{"compound": "In2SnSe3", "space_group": "P21/m", "method": "r2SCAN+rVV10", "elastic constant (C11) [GPa]": 35.9, "elastic constant (C12) [GPa]": 16.5, "elastic constant (C13) [GPa]": 16.3, "elastic constant (C22) [GPa]": 55.7, "elastic constant (C23) [GPa]": 20.4, "elastic constant (C33) [GPa]": 46.2}
{"compound": "W2RhIr5", "space_group": "Amm2", "method": "r2SCAN", "resistivity times mean free path along worst axis [×10⁻¹⁶ Ω m²]": 12.4}
{"compound": "MnCr2TiSe6", "space_group": "R3", "method": "r2SCAN", "magnetic moment [μB per atom]": 1.10}
{"compound": "CdCON2H4Cl2", "space_group": "P-1", "method": "r2SCAN+rVV10", "electron mass (at 6° from the normal to the bc plane) [m_e]": 0.47, "electron mass (at 10° from c) [m_e]": 0.66, "electron mass (at 9° from the normal to the ac plane) [m_e]": 0.74}
{"compound": "NiIr3", "space_group": "P-6m2", "method": "r2SCAN", "states at the Fermi level per eV per atom of its element (Ni 3d)": 1.08, "states at the Fermi level per eV per atom of its element (Ir 5d)": 1.03}
{"compound": "Ta2Cr4Zn3N3", "space_group": "C2/c", "method": "r2SCAN", "formation energy [eV per atom]": -0.48}
{"compound": "ReO2Cl3", "space_group": "Pnnm", "method": "r2SCAN+rVV10", "field gradient Vzz (Re) [×10²¹ V/m²]": -12.0, "field gradient's asymmetry (Re)": 0.70, "quadrupole coupling size (Re) [MHz]": 564, "highest NQR line (Re) [MHz]": 157, "field gradient Vzz (O) [×10²¹ V/m²]": 6.08, "field gradient's asymmetry (O)": 0.03}
{"compound": "LaRhZn3", "space_group": "P21/m", "method": "r2SCAN", "interband ε2 (3 eV)": 15, "interband ε2 (5 eV)": 7.0}
{"compound": "Ce4PuS10", "space_group": "I4/m", "method": "HSE06", "calculated band gap [eV]": 1.55}
{"compound": "Y2MgRu5B2", "space_group": "P4/mbm", "method": "r2SCAN", "interband ε2 (0.5 eV)": 87, "interband ε2 (0.75 eV)": 68, "interband ε2 (1 eV)": 42, "interband ε2 (1.25 eV)": 24, "interband ε2 (1.5 eV)": 21, "interband ε2 (2 eV)": 13}
{"compound": "Zr3SnO4F6", "space_group": "Fm-3m", "method": "r2SCAN", "field gradient Vzz (Zr) [×10²¹ V/m²]": 5.04, "field gradient's asymmetry (Zr)": 0.00, "quadrupole coupling size (Zr) [MHz]": 21.5, "highest NQR line (Zr) [MHz]": 6.44, "field gradient Vzz (Sn) [×10²¹ V/m²]": 0.00, "field gradient Vzz (O) [×10²¹ V/m²]": 1.71}
{"compound": "Sn5(PO4)6", "space_group": "R-3", "method": "r2SCAN", "hydrostatic bulk modulus [GPa]": 66.1}
{"compound": "yavapaiite-type BaSn(PO4)2", "method": "r2SCAN + SOC", "valence spin splitting [meV]": 0.00, "valence spin splitting coefficient α [eV Å]": 0.00, "conduction spin splitting [meV]": 0.00, "conduction spin splitting coefficient α [eV Å]": 0.00}
{"compound": "Ba2Rh2Sn3", "space_group": "C2/m", "method": "r2SCAN", "mean Bader charge (Ba) [e]": 1.18, "mean Bader charge (Rh) [e]": -0.97, "mean Bader charge (Sn) [e]": -0.14}
{"compound": "EuAuAl", "space_group": "Pnma", "method": "r2SCAN", "bulk modulus [GPa]": 72}
{"compound": "RbTl(SO4)2", "space_group": "R32", "method": "r2SCAN", "formation energy [eV per atom]": -1.50}